Calculated properties

[r2SCAN+rVV10] wurtzite GaN with Li on 8.33% of the cation sites and Zr on 16.7% of the cation sites, stress-free, one quasi-random Ga36Zr8Li4N48 cell: mean Born effective charge of Ga (perpendicular to c) = 2.71 e, mean Born effective charge of Ga (along c) = 2.82 e, mean Born effective charge of Zr (perpendicular to c) = 3.91 e, mean Born effective charge of Zr (along c) = 4.32 e, mean Born effective charge of Li (perpendicular to c) = 0.94 e, mean Born effective charge of Li (along c) = 1.05 e